First-principles data

Calculations on a tetragonal HoTl₉Te₆(114) slab in I4/m with r2SCAN+rVV10 (remark: perhaps lowered by a distortion) yield a surface energy per unit area of 0.3 J m⁻².

Calculations on a neodymium hafnate pyrochlore(331) slab with r²SCAN yield a surface energy per unit area of 1.4 J m⁻².

Calculations on an orthorhombic ZnTm₃N(100) slab in Pnma with r²SCAN yield a surface energy per unit area of 1.5 J m⁻².

With r2SCAN+rVV10, we obtain for an orthorhombic Mg₂AsN₃(010) slab in Cmc2₁ a surface energy per unit area of 1.7 J m⁻².

With r²SCAN, we obtain for the (001) surface of alpha-Sr2V2O7 in P-1 a surface energy per unit area of 0.5 J m⁻².

Calculations on a cubic PtSc₂Si(331) slab in Fm3̄m with r²SCAN (remark: perhaps lowered by a distortion) yield a surface energy per unit area of 1.1 J m⁻².

Calculations on an orthorhombic CrNbSc₂C₃(010) slab in Cmcm (no spin) with r²SCAN yield a surface energy per unit area of 1.8 J m⁻².

Calculations on a cubic Al₇Cu(100) slab in Fm3̄m with r²SCAN yield a surface energy per unit area of 1.1 J m⁻².

With r²SCAN, we obtain for a monoclinic AlIn₈Sc₇Se₁₆(001) slab in C2/m (remark: may be polar) a surface energy per unit area of 0.4 J m⁻².

With r2SCAN+rVV10, we obtain for a monoclinic HgCu₂GeTe₃Se(010) slab in Cm a surface energy per unit area of 0.5 J m⁻².

Calculations on the (11-21) surface of Nb5N6 in P63/mcm with r²SCAN yield a surface energy per unit area of 2.3 J m⁻².

Calculations on the (111) surface of Mg5Pt10Si16 in F-43m with r²SCAN yield a surface energy per unit area of 1.0 J m⁻².

Calculations on the (110) surface of TaPt2 in Cmcm with r²SCAN yield a surface energy per unit area of 2.3 J m⁻².

Calculations on the (0001) surface of Zr3TlC2 in P63/mmc with r²SCAN yield a surface energy per unit area of 1.7 J m⁻².

With r²SCAN, we obtain for a tetragonal InPt₂SrGe(111) slab in P4/nmm a surface energy per unit area of 0.9 J m⁻².

Calculations on the (0001) surface of LiScO2 in R-3m with r²SCAN yield a surface energy per unit area of 0.9 J m⁻².

With r²SCAN, we obtain for a monoclinic IrMg₂Ge₂(001) slab in C2/m a surface energy per unit area of 0.9 J m⁻².

Calculations on a hexagonal Ru₃ThSi₂(112̄1) slab in P6/mmm with r2SCAN+rVV10 yield a surface energy per unit area of 2.2 J m⁻².

With r²SCAN, we obtain for a tetragonal Ga₂Fe₅Si(114) slab in I4/mmm a surface energy per unit area of 1.5 J m⁻².

Calculations on a rhombohedral Ag₃Sb₄Te₈(022̄1) slab in R3̄m with r2SCAN+rVV10 yield a surface energy per unit area of 0.4 J m⁻².

With r²SCAN, we obtain for the (0001) surface of Lu4InN3 in P63/mmc a surface energy per unit area of 1.6 J m⁻².

With r²SCAN, we obtain for a (101̄) slab of monoclinic LiPbI₃ (lithium lead iodide) in P2₁/m a surface energy per unit area of 0.1 J m⁻².

Calculations on a tetragonal Ga₂₄IrNb₇(112) slab in P4/mmm with r²SCAN yield a surface energy per unit area of 1.2 J m⁻².

With r2SCAN+rVV10, we obtain for a tetragonal MoIn₂O₆(100) slab in P4₂/mnm a surface energy per unit area of 1.1 J m⁻².

With r²SCAN, we obtain for a rhombohedral Cu₃PtMg₂(112̄3) slab in R3̄m a surface energy per unit area of 1.5 J m⁻².

With r²SCAN, we obtain for the (310) surface of HfTiN in Cmmm a surface energy per unit area of 2.2 J m⁻².

With r2SCAN+U, we obtain for the (010) surface of Ni5ZrO4(BO3)2 in Pnma a surface energy per unit area of 1.3 J m⁻².

Calculations on a monoclinic InCdAgS₃(100) slab in Cm with r2SCAN+rVV10 (remark: may be polar) yield a surface energy per unit area of 0.7 J m⁻².

With r²SCAN, we obtain for a hexagonal Fe₃Sc₂Si(112̄0) slab in P6₃/mmc a surface energy per unit area of 2.1 J m⁻².

With r2SCAN+rVV10, we obtain for a hexagonal K₂Cs(101̄0) slab in P6₃/mmc a surface energy per unit area of 0.1 J m⁻².

Calculations on the (11-20) surface of Ba3ZnSb2O9 in P63/mmc with r²SCAN yield a surface energy per unit area of 1.0 J m⁻².

With r2SCAN+rVV10, we obtain for an orthorhombic ordered Hf₂In₂.₅Al₀.₅(010) slab in Cmmm a surface energy per unit area of 0.8 J m⁻².